DFT results

When a (10-12) slab of VNi2Be in #194 (spin-unpolarized) is calculated with GGA-PBEsol, the WF is 4.54 eV.
We ran r²SCAN+rVV10 on Lu2Y5N6F2 in #166 and found that its compression modulus is 143 GPa.